Calculated properties

PbCl4 (I-42m) was studied in RPA@r²SCAN, where its formation energy equals -0.70 eV/atom. Within MACE-MPA-0 (machine-learned potential), hexagonal W4TiN5 (P-6m2) is found to have a formation energy of -0.53 eV/atom. hexagonal Sr3As2P (P-62m) was studied in r²SCAN+rVV10, where its formation energy equals -1.29 eV/atom. Within r²SCAN+rVV10, orthorhombic CoTeI (Pmmn) is found to have a formation energy of -0.28 eV/atom. Within LDA, trigonal CsZnInBr6 (P312) (remark: doubtful: it includes the strain energy of another functional's geometry) is found to have a formation energy of -1.30 eV/atom. Within rSCAN, B7N6As (R3m) (remark: doubtful: it includes the strain energy of another functional's geometry) is found to have a formation energy of -0.91 eV/atom. Within PET-OMAD-S (machine-learned potential), hexagonal BaCdSn (P63/mmc) is found to have a formation energy of -0.56 eV/atom. Within r²SCAN, tetragonal Pb2CaBiBr2Cl (P4/mmm) is found to have a formation energy of -1.11 eV/atom. TlCdInI5Br (P1) was studied in r²SCAN, where its formation energy equals -0.88 eV/atom. Ti2AgCu (P4mm) was studied in rVV10 (remark: doubtful: it includes the strain energy of another functional's geometry), where its formation energy equals -0.07 eV/atom. Within HSE06+D3(BJ), monoclinic LuSc3C2Cl4 (Pm) is found to have a formation energy of -1.83 eV/atom. Within GGA-PBEsol, Ti3MoGe2 (P-3m1) is found to have a formation energy of -0.56 eV/atom. Zr5VC6 (P-3m1) was studied in r²SCAN-L (remark: doubtful: it includes the strain energy of another functional's geometry), where its formation energy equals -0.89 eV/atom. Within HSE, monoclinic KCl2 (C2/m) is found to have a formation energy of -1.40 eV/atom. monoclinic Ga3AlSbP3 (Pm) was studied in r²SCAN, where its formation energy equals -0.44 eV/atom. monoclinic Cu2Ga2Te3S (C2) was studied in r²SCAN, where its formation energy equals -0.41 eV/atom. Within RPA@r²SCAN, WMoPt2 (Cmmm) is found to have a formation energy of -0.26 eV/atom. Within GGA-PBEsol, monoclinic MgZnCd2Te2Se2 (Cm) is found to have a formation energy of -0.59 eV/atom. rhombohedral Zn3InGaO6 (R3m) was studied in MACE-MPA-0 (machine-learned potential), where its formation energy equals -1.71 eV/atom. Within HSE, tetragonal KAg2SbSe4 (I-42m) is found to have a formation energy of -0.47 eV/atom. tetragonal Mg4NiGa (I422) was studied in r²SCAN, where its formation energy equals -0.16 eV/atom. Al3Ga2NPAs3 (Cm) was studied in r²SCAN+D3(BJ)-ATM, where its formation energy equals -0.51 eV/atom. orthorhombic Cd3MgO4 (Pmmm) was studied in MACE-MPA-0 (machine-learned potential), where its formation energy equals -1.52 eV/atom. orthorhombic Sc6Ir3CuAg2 (Immm) was studied in r²SCAN, where its formation energy equals -0.73 eV/atom. Within HSE, orthorhombic CdInNO (Pmc21) is found to have a formation energy of -0.43 eV/atom. ZrMoSe3Te (P3m1) was studied in TM (remark: doubtful: it includes the strain energy of another functional's geometry), where its formation energy equals -0.85 eV/atom. tetragonal Au3ZnAl2 (P4/mmm) was studied in GGA-PBEsol, where its formation energy equals -0.29 eV/atom. Within HSE, rhombohedral SrVF6 (R-3m) is found to have a formation energy of -3.50 eV/atom. Within r²SCAN+SOC, Mo2InC (R3m) is found to have a formation energy of -0.05 eV/atom. tetragonal Mg6CdZnSe8 (P4/mmm) was studied in MACE-MPA-0 (machine-learned potential), where its formation energy equals -1.04 eV/atom. Within HSE, orthorhombic CdHg3Te4 (Pmm2) is found to have a formation energy of -0.36 eV/atom. cubic SrMg5 (F-43m) was studied in GGA-PBEsol, where its formation energy equals -0.02 eV/atom.